The reaction N-H* + hexyne → N-(hexyne·H)* (hexyne = 3-hexyne) on AlN(0001) fully covered by NH₂ and NH₃ in a 3:1 ratio, one per top Al site (1.00 nm² surface unit cell, gas-phase pressure of 10 Pa) was studied in transition-state theory on rev-vdW-DF2//r2SCAN+rVV10 (remark: this method missed its lab check on sticking probabilities; a higher saddle may lie on the way; a lower path may exist; the polar slab has an unscreened field), where its Arrhenius activation energy of the reaction from the adsorbed state (250 °C) equals 1.76 eV, its log10 of the rate constant of the reaction from the adsorbed state in s⁻¹ (250 °C) equals -5.7, its log10 of the reverse rate constant in s⁻¹ (250 °C) equals -2.3 and its log10 of the forward rate per site in s⁻¹, ignoring the reverse reaction (250 °C) equals -14.5. The band of the Si-N stretch of NH bonded to Hf and Si (2 modes per cell) at the reacting site after the step N-H* + Hf(NEtMe)4 → N-Hf(NEtMe)3* + HNEtMe on β-Si₃N₄(0001) functionalized with NH₂ at 6.0/nm² and NH at 6.0/nm² (simulation cell of 1.5 nm²) was studied in GGA-PBEsol (remark: not checked against measurements; the product may have lower forms), where its infrared intensity (per cell, field normal to the surface) equals 78 km/mol. Within harmonic transition-state theory on r2SCAN+rVV10//rev-vdW-DF2, the bond scission of adsorbed MoBr₄ that gives MoBr₃* and Br* on molybdenum (321) (remark: the same calculation in rev-vdW-DF2 missed its lab check on barriers; it probably has a faster way to split; further bonds break past the saddle) is found to have a log10 of the forward rate constant in s⁻¹ (200 °C) of 12.2, a log10 of the forward rate constant in s⁻¹ (300 °C) of 12.2, a log10 of the forward rate constant in s⁻¹ (400 °C) of 12.3, a log10 of the backward rate constant in s⁻¹ (300 °C, per site at unit coverages) of 9.7 and a log10 of the reaction probability per collision from the gas (300 °C) of 0.0. an extra Ru atom in hydrogenated amorphous silicon carbonitride (SiCN:H) with 39% H (charge 0, mean over cells' lowest sites) was studied in PBEsol on r2SCAN geometries (remark: not checked against measurements; the glass is a bond-switching model; the glass settled further in some cells), where its solution energy (against bulk Ru) equals 2.00 eV and its solution energy (against a free Ru atom) equals -5.77 eV. the bond scission of adsorbed SiH₂F that gives SiHF* and H* on tungsten (110) was studied in harmonic transition-state theory on rev-vdW-DF2 (remark: this method missed its lab check on barriers), where its log10 of the backward rate constant in s⁻¹ (300 °C, per site at unit coverages) equals 9.1. Within CCSD(T)//PBE0-D3(BJ), the gas-phase reaction Ru(chd)(CO)3 → Ru(chd)(CO)2 + CO (chd: 1,3-cyclohexadiene) (remark: the same calculation in ωB97M-V missed its lab check) is found to have a reaction enthalpy at 298 K of 161.9 kJ/mol. Vanadium in an interstitial position in zincblende Si₀.₅Ge₀.₅ (space group F4̄3m, no. 216) (alloy with ordered site occupancy, spin-only moment 3 μ_B at charge state +2, 4 μ_B at charge state +1) was studied in HSE (remark: such values missed their lab check), where its emission width at 0 K (electron capture at charge +2) equals 0.04 eV and its emission width at 0 K (hole capture at charge +1) equals 0.04 eV. An Y-on-Hf substitution in monoclinic ordered Hf₀.₅Zr₀.₅O₂ (space group Pc, no. 7) (chemically ordered alloy, most stable configuration at every charge state) was studied in DD-r2SCAN (remark: not checked against measurements), where its lowest principal value of the elastic dipole (positive if it expands the crystal) (charge -1, Fermi level at the valence band top) equals 7.3 eV, its middle principal value of the elastic dipole (positive if it expands the crystal) (charge -1, Fermi level at the valence band top) equals 10.6 eV and its highest principal value of the elastic dipole (positive if it expands the crystal) (charge -1, Fermi level at the valence band top) equals 14.0 eV. Within r2SCAN-D4//ωB97X-D3(BJ), the precursor complex for gas-phase conversion of CH₃CH₂SH and Si(O)(OSiH₃)₃ into CH₂CH₂SH and Si(OH)(OSiH₃)₃ (doublet; second reactant: a molecular model of a non-bridging oxygen, which is an Si-O radical; surface modeled: silica) (remark: not checked against measurements) is found to have an enthalpy at 298 K relative to the separated reactants of -84.0 kJ/mol. Within transition-state theory on HSE06-D3(BJ)//r2SCAN+rVV10, trimethylindium adsorbed on amorphous Al₂O₃ surface with an OH density of 7.2 nm⁻² (1.11 nm² surface unit cell, gas-phase pressure of 10 Pa) (remark: not checked against measurements; includes a surface proton's move; one patch of a glass that a learned potential made; the slab has a lower form) is found to have a log10 of the equilibrium fractional coverage by the intact molecule, ignoring reactions (250 °C) of -1.8. Within B3LYP-D4/C-PCM, the aqueous cleavage of the Zr-O bond of ZrF3-OZr(OH)3 (a cluster model of ZrO2) by OH⁻ (3 further explicit waters, etchant at 1 mol/L, hydrolysis) (remark: this method missed its lab check; the metal has fewer neighbors than in many solids, so may react far more easily than its film; the metal may hold too few waters; ωB97M-V's barriers on metals are below measured ones; forms with a further bridge, which can be much lower, were left out) is found to have a Gibbs energy rise at 25 °C (between the two points that set ωB97M-V's barrier) of 58.9 kJ/mol. a single Rh adatom at a type-A step edge (square microfacet) of Ru(0001) was studied in transition-state theory on RPBE with PBEsol's prefactor (remark: the same calculation in r2SCAN+rVV10 missed its lab check on barriers; the prefactor is assumed, and may be tenfold off), where its rate per path of descending the step by exchange (25 °C) equals 6.9 s⁻¹, its rate per path of descending the step by exchange (100 °C) equals 1500 s⁻¹, its rate per path of descending the step by exchange (250 °C) equals 740000 s⁻¹ and its rate per path of descending the step by exchange (400 °C) equals 2.3e+07 s⁻¹.